First-principles data

a mean-field microkinetic model on optB88-vdW//rev-vdW-DF2 (worse than guessing on published processes) run on Ru(CH₂CHCHCH₂)(CO)₃/HCOOH thermal ALD process for Ru on Ru(0001), doses: 10 Pa for 2 s then 100 Pa for 10 s, with 5 s purges (remark: this model missed its lab check; the precursor already loosens a ligand as it lands; the model has no sink for the precursor's carbon, so any that stays limits growth) finished: ALD window start temperature (temperature scan 50 to 400 °C) = 400 °C